Computed values

nitrogen impurity on the Si site at the Si(001)/SiO2 interface, structural model including a dimer, 0.84×10¹⁴ per cm² | DFT (r2SCAN) (remark: another sort of site lies lower; an idealized interface; this method failed its lab check) | interfacial segregation energy (Si bulk reference): -1.28 eV | electron potential energy step due to the dopant, SiO2 side minus Si side: -0.03 eV
LaOF(100) [P4/nmm] covered by ZrGe2(021) [Cmcm] | r2SCAN+rVV10 with HSE06 band edges (remark: this method failed a lab check: a barrier's change between two metals on one substrate) | n-SBH: 3.22 eV | p-SBH: 3.17 eV